First-principles data

Compound  Space group  System  Method  Remark  Result
diamond(100)-(2×1), with one F on each dimer atom  -  etch step (*C)2(*CF)CF + HF(g) → (*C)2CF2 + *CHF (HF breaking the C-C dimer bond), 1.01 nm² surface cell  HSE06-D3(BJ)//r²SCAN+rVV10  r2SCAN+rVV10 missed its lab check on barriers  forward barrier from the adsorbed state 6.60 eV; ΔETS vs. isolated reactants 6.53 eV; reverse barrier 0.80 eV; Ea,overall (largest value of later-state energy minus earlier-state energy) 6.60 eV
Si–Si oxidation by ClO⁻(aq) in silicon modeled as the SiH2(OH)-SiH3 cluster  -  one-step oxidation, [etchant] = 1 M, 3 extra explicit H2O  r²SCAN-D4/SMD//B3LYP-D4  this method missed its lab check  complexation free energy at 25 °C (reactant complex minus separated reactants) 13.5 kJ/mol; Gibbs energy of the transition state relative to the separated reactants (2 Si-O bonds form, Si-Si breaks and O-Cl breaks, 25 °C) 34.0 kJ/mol; G(product complex) − G(separated reactants) at 25 °C -488.2 kJ/mol
F-43m InP containing 3.1×10²⁰ cm⁻³ of As_P defects (1.56% of P sites)  -  periodic doping, neutral charge state, lattice vectors held at pristine r2SCAN+rVV10 values, SOC off  TASK on r²SCAN geometries  the same calculation in HSE06 missed its lab check  theoretical dopant-induced band-gap change ΔEg between host-derived band edges -0.011 eV
reaction Al(acac)Cl* → Al(acac)* + Cl* on Al-terminated Ni2Al3(10-11)  -  acac: acetylacetonate  harmonic transition-state theory on optB88-vdW//rev-vdW-DF2  the same calculation in rev-vdW-DF2 missed its lab check on barriers; the saddle has no imaginary mode on a rigid slab  base-10 logarithm of the forward reaction rate constant in s⁻¹ at 200 °C 5.6; base-10 logarithm of the forward reaction rate constant in s⁻¹ at 300 °C 6.8; base-10 logarithm of the forward reaction rate constant in s⁻¹ at 400 °C 7.6; log10 of the reverse rate coefficient in s⁻¹ per surface site at 300 °C, for unit coverages of the reacting species 8.3
α-cristobalite SiO2(101) with 4.9 single silanols per nm²  -  reaction O-WF5* + N2H4 → O-WF4(NHNH2)* + HF (co-reactant's ligand exchange; following O-H* + WF6 → O-WF5* + HF; the grafted W is bonded to one O of the surface), 1.63 nm² cell  r²SCAN+rVV10  -  d(W–N) at the TS (bond formed) 2.11 Å; d(H–O) at the TS (bond formed) 1.13 Å; d(H–F) at the TS (bond formed) 1.25 Å; d(N–H) at the TS (bond cleaved) 1.40 Å; d(O–H) at the TS (bond cleaved) 1.10 Å; d(W–F) at the TS (bond cleaved) 2.27 Å
monoclinic hafnium dioxide  -  aluminum substituting for hafnium adjacent to yttrium substituting for hafnium, charge -2, atom: Al with 6 O at 1.86 to 2.12 Å, part of the defect  PBEsol ΔSCF on r²SCAN geometries  such values missed their lab check, which had only other elements  Al 2p binding energy minus that of aluminum substituting for hafnium in charge state -1 -0.37 eV
amorphous 2:1:3 indium-gallium-zinc oxide  -  12 O atoms (those within 4 Å of the defect) at an O vacancy (charge +2; the missing O was bonded to 2 In and 1 Zn; nearest metals Zn at 2.1 Å, In at 2.4 Å, In at 2.8 Å, Zn at 3.1 Å and Zn at 3.1 Å)  r2SCAN  not checked against measurements; a learned potential made the glass; includes a lasting rearrangement of the glass; without the cell's charged background, about 0.2 eV higher per unit of positive charge  average defect-induced change in the initial-state O 1s binding energy of the same atoms 0.17 eV
2H-WSe2  P63/mmc  Cl on Se's site next to interstitial H, 2H polytype, at the measured lattice, charge -1, Cs symmetry, local vibrational mode: the 2nd highest of 3  r2SCAN  -  harmonic vibrational frequency 1281 cm^-1; wavenumber ν̃ in the harmonic approximation for ²H on the defect's H site 910 cm^-1
Si0.5Ge0.5(100) (2×1), H-capped on every dimer atom, with 3.3 nm⁻² of extra O added  -  recoil ejection of SiO from the surface, Si at z_top − 3.54 Å (z_top = highest atom), SiO kicked as one unit along the outward normal with its shared ligands, bonded to the surface via 3 Si-Ge and 1 O-Si, A = 1.22 nm², T = 0 K, 14.81 eV recoil, single trajectory  r²SCAN molecular dynamics  -  atomic-sphere magnetic moment of the SiO group at t = 69.55 fs 0.40 μB; atomic-sphere magnetic moment of the SiO group at t = 80.13 fs 0.36 μB; atomic-sphere magnetic moment of the SiO group at t = 92.13 fs 0.22 μB; atomic-sphere magnetic moment of the SiO group at t = 104.11 fs 0.26 μB; atomic-sphere magnetic moment of the SiO group at t = 115.8 fs 0.03 μB; atomic-sphere magnetic moment of the SiO group at t = 127.72 fs 0.01 μB
cuprite (dicopper oxide)  -  interstitial phosphorus (P_i) diffusion, path: the lowest for long-range travel, charge +1  r2SCAN  not checked against measurements  activation barrier for hopping 1.44 eV
non-crystalline In-Zn oxide of metal composition In:Zn = 2:1  -  O atom (bonded to 2 In and 1 Zn; 2.83 Å from the defect) at interstitial H (charge -1; as a hydroxyl; nearest metals In at 2.6 Å, In at 2.8 Å, In at 2.8 Å, In at 2.8 Å and In at 3.2 Å)  r2SCAN  such values missed their lab check; a learned potential made the glass; it may ionize in a larger cell; metals trap two of the electrons, and in HSE06 such forms are almost never as stable as charge +1; includes a lasting rearrangement of the glass  ¹⁷O quadrupolar coupling constant C_Q 4.84 MHz; EFG asymmetry parameter η 0.55
amorphous In-Ga-Zn oxide (In:Ga:Zn = 2:3:1)  -  Ga atom (bonded to 4 O; 3.46 Å from the defect) at interstitial H (charge -1; as H on metal; nearest metals In at 1.9 Å, In at 2.0 Å, Ga at 3.0 Å, Ga at 3.2 Å and In at 3.4 Å)  HSE06 on r²SCAN geometries  such values missed their lab check; a learned potential made the glass; the structure isn't a minimum in HSE06; usually not the lowest form at this charge  gallium-71 quadrupolar coupling C_Q 16.8 MHz
wurtzite aluminum nitride  P6_3mc  silicon substituting for aluminum adjacent to a nitrogen vacancy defect, total spin moment of 1 μB in the +1 charge state and 0 μB in the 0 charge state  DD-r²SCAN  such values missed their lab check  vertical optical emission energy, conduction band to defect, charge +1 before capture 1.48 eV; vertical optical ionization energy, electron to the conduction band, initial charge state 0 3.11 eV; vertical emission energy for radiative capture of a hole by the defect in charge state 0 3.53 eV; vertical optical transition energy for hole ionization at q = +1 5.17 eV
low-density non-crystalline InGaZnO4 (mass density 5.53 g/cm³)  -  Zn atom (bonded to 5 O; 2.73 Å from the defect) at two interstitial H from a split H2 (charge 0; as one H on metal and a hydroxyl; the metals nearest to either H are Zn at 1.6 Å, Ga at 2.4 Å, Zn at 2.5 Å, Ga at 2.6 Å and Zn at 2.7 Å)  r2SCAN  such values missed their lab check; a learned potential made the glass  ⁶⁷Zn quadrupolar coupling constant C_Q -22.2 MHz; EFG asymmetry parameter η 0.74
clean Si(100)-p(2×2) with buckled dimers  -  N atom (in C8H21N2Si; bonded to H, C and Si, and to Si of the surface) of reacted SiH2(NHtBu)2 (split into C8H21N2Si (on Si) and H (on Si)), surface concentration Γ = 0.42 nm⁻²  PBEsol ΔSCF on r²SCAN+rVV10 geometries  its lab check passed, but had no case like this; other products may be lower  BE(N 1s) relative to E_vac of the surface prior to adsorption (single-line experimental calibration) 404.68 eV
wurtzite-type AlN with calcium substituted on 8.33% and hafnium on 8.33% of the cation sites  -  (0001)-oriented film at 0% biaxial strain, single Al40Ca4Hf4N48 special quasirandom structure, lowest unconstrained polarization-switching path found for 48 formula units  LDA  not checked against measurements  ferroelectric switching barrier 74.0 meV per formula unit
gas-phase protolysis MnCp2 + CH3SH → Mn(CH3S)Cp + CpH  -  -  ωB97X-D3(BJ)  -  interatomic distance R(Mn-S) of the newly created bond in the first product 2.26 Å; MBO of the newly formed Mn–S bond in product 1 1.06; Hirshfeld atomic charge of manganese in product 1 0.38 e; length of the newly formed H–C bond in the second product 1.11 Å; Mayer bond order of the second product's new hydrogen–carbon bond 0.92
CH3CH2O adsorbed on Mo(110) precovered with 4.5 N(CH3)2 per nm²  -  1.12 nm² cell  rev-vdW-DF2  this method missed its lab check on clean surfaces; the layer rearranges into a higher form than its reference, and a lower one may exist  ΔEf (vs. CH4(g), H2O(g), H2(g)) 0.46 eV; change in adsorption energy relative to the clean surface (positive = weaker binding) 0.61 eV
surface step MoF2* + H* → MoF* + HF* on the Mo/Si-terminated (110) surface of tetragonal MoSi2  -  -  RPBE//rev-vdW-DF2  this method puts whole depositions too far uphill  reaction energy for separately adsorbed reactants and products 0.88 eV
protolytic elimination of H2 from SiHCl3 + CH3SH to form SiCl3SCH3 in the gas phase  -  -  r²SCAN-D4//ωB97X-D3(BJ)  -  ΔrH(298 K) -57.2 kJ/mol
alpha-gallium(III) nitride  -  beryllium interstitial, charge +2, C3v symmetry, local vibrational mode: the 2nd highest of 3, in a phonon gap  PBEsol at r²SCAN's lattice  its lab check passed, but had no case like this  harmonic vibrational frequency 467 cm^-1
single Mn adatom on clean ZrN(100)  -  -  transition-state theory on r²SCAN+rVV10  this method missed its lab check on barriers; the program warned about an electronic state  Γ_hop per path in the easiest direction at 25 °C 150 s⁻¹; Γ_hop per path in the easiest direction at 100 °C 19000 s⁻¹; Γ_hop per path in the easiest direction at 250 °C 4.8e+06 s⁻¹; Γ_hop per path in the easiest direction at 400 °C 1e+08 s⁻¹
NaCl-type AlN with 4.17% Sr and 4.17% Ge substitution on the cation sublattice  -  cell and ions relaxed to zero stress, single Al44Sr2Ge2N48 SQS cell  r²SCAN+rVV10  -  mean net Bader charge of Al 2.54 e; mean net Bader charge of Ge 2.15 e; mean net Bader charge of Sr 1.35 e; mean net Bader charge of N -2.47 e
a-GeSe2  -  one NH3 molecule, diffusion bottleneck in a single cell, its center 2.15 Å from the closest atom of the guest-free glass, closest contact d(H–Se) = 2.62 Å  r²SCAN+rVV10  a learned potential made the glass; one of the path's saddles is unconfirmed, so the barrier may be too low; a lower path may be missing  length of the diffusive jump over the energy barrier 3.6 Å; Δr_max of the glass atoms (initial to final state of the jump) 1.1 Å; migration energy Em for that individual jump from its shallower side, computed with coarser settings 0.19 eV; single-hop migration barrier from the deeper site (coarser settings) 0.70 eV
β-Si3N4(0001) with 6.0 NH2 and 6.0 NH per nm²  -  etch step (*N)SiF3 + CHF3(g) → *N(CHF2) + SiF4(g) (CHF3 breaking the last Si-N back bond; once the site has reacted with 2 HF), 1.50 nm² cell  HSE06-D3(BJ)//r²SCAN+rVV10 with a ωB97M-V cluster correction  r2SCAN+rVV10 missed its lab check on barriers  forward barrier from the adsorbed state 3.65 eV; ΔETS vs. isolated reactants 3.33 eV; energy barrier for the back reaction from the adsorbed product complex 4.01 eV; maximum energy increase from any state to any later state along the reaction path, counting desorption 3.65 eV
decomposition of adsorbed CH3C(CH3)CH3 to adsorbed CH3C(CH2)CH3 and adsorbed H on silicon-terminated tetragonal WSi2(112) with 14.5 extra silicon atoms preadsorbed per square nanometer  -  surface cell area 1.24 nm²  harmonic transition-state theory on RPBE//rev-vdW-DF2  the surface itself rearranges; the layer rearranges into a lower form than its reference; an adsorbed state may be short-lived; the search may have missed a lower arrangement of the layer  base-10 logarithm of the forward reaction rate constant in s⁻¹ at 200 °C -4.6; base-10 logarithm of the forward reaction rate constant in s⁻¹ at 300 °C -1.5; base-10 logarithm of the forward reaction rate constant in s⁻¹ at 400 °C 0.7
adsorbed W monomer on a pseudomorphic Nb double layer on Ta(110)  -  -  r²SCAN+rVV10  not checked against measurements; the added element's arrangement is assumed  surface migration energy by the hopping mechanism, easiest direction 0.514 eV
non-crystalline In-Zn oxide of metal composition In:Zn = 1:2  -  Zn atom (bonded to 4 O; 3.46 Å from the defect) at interstitial H (charge -1; as a hydroxyl; nearest metals Zn at 2.2 Å, Zn at 2.5 Å, Zn at 2.6 Å, In at 2.8 Å and In at 2.9 Å)  LAK on r²SCAN geometries  such values missed their lab check; a learned potential made the glass; it may ionize in a larger cell; metals trap two of the electrons, and in HSE06 such forms are almost never as stable as charge +1  ⁶⁷Zn quadrupolar coupling constant C_Q -27.4 MHz
cubic indium sesquioxide  -  aluminum substituting for indium adjacent to gallium substituting for indium, charge +1, spin 1/2, on the In site with 6 O at a mean 2.18 Å and the In site with 6 O at a mean 2.19 Å, about C1 symmetry, nucleus: O with 1 Al at 2.05 Å, 1 Ga at 2.06 Å and 2 In at 2.30 to 2.36 Å, 2.53 Å from the atom with the most spin  r²SCAN on HSE06 geometries  -  ¹⁷O quadrupole coupling constant 4.10 MHz; integrated spin magnetization in the atom's Voronoi volume 0.135 electrons
(0001)-oriented α-Al2O3 with its surface hydroxylated to 15.3 bridging OH per nm²  -  C atom (in a molecule with no bond to the surface; bonded to 3 H and O) of intact adsorbed SiMe3(OMe), surface concentration Γ = 0.73 nm⁻²  HSE06 ΔSCF on r²SCAN+rVV10 geometries  its lab check passed, but had no case like this  BE(C 1s) relative to E_vac of the surface prior to adsorption (single-line experimental calibration) 291.19 eV
amorphous 3:2:1 indium-gallium-zinc oxide  -  O atom (bonded to 2 In and 1 Ga; 3.35 Å from the defect) at an O vacancy (charge +2; the missing O was bonded to 1 In, 2 Ga and 1 Zn; nearest metals In at 2.3 Å, Zn at 2.4 Å, Ga at 2.6 Å, Ga at 2.7 Å and Ga at 3.1 Å)  LAK on r²SCAN geometries  such values missed their lab check; a learned potential made the glass  ¹⁷O quadrupolar coupling constant C_Q -3.13 MHz
oxidation of the Si–C bond in Si(OSiH3)2(OH)-CH3 (a cluster model of a low-k organosilicate dielectric) by aqueous H2O2  -  3 more waters included explicitly, 1 mol dm⁻³ etchant, oxidation proceeds stepwise  ωB97M-V/SMD//B3LYP-D4  this method missed its lab check  Eel(reactant complex) − Eel(separated reactants) -37.0 kJ/mol; TS1 electronic energy relative to infinitely separated reactants (Si-O bond forming, 2 H transfers) 40.6 kJ/mol; ΔE_elec of the intermediate (adduct) vs. separated reactants 33.1 kJ/mol; ΔEel(separated reactants → product complex) -376.8 kJ/mol